Calculated properties

When gaseous SiH2(vinyl) (name: dihydrido(vinyl)silicon) is calculated with binary-encounter-Bethe (BEB) theory on G0W0 levels//ωB97X-D3(BJ) (remark: not checked against measurements), the electron energy at which the ionization cross section peaks is 64 eV.